Calculations on an O atom (bonded to 2 Ga and 1 Zn; 2.68 Å from the defect) at an O vacancy holding two H (charge 0; as two H on metals; the missing O was bonded to 2 In, 1 Ga and 1 Zn; nearest metals In at 2.1 Å, Zn at 2.2 Å, Ga at 2.3 Å, In at 2.6 Å and Zn at 3.0 Å) in InGaZnO4 (amorphous) with r2SCAN meta-GGA (remark: such values missed their lab check; a learned potential made the glass) yield a ¹⁷O quadrupole coupling C_Q (eQV_zz/h) of 5.64 MHz and an asymmetry parameter η of the electric field gradient tensor of 0.19.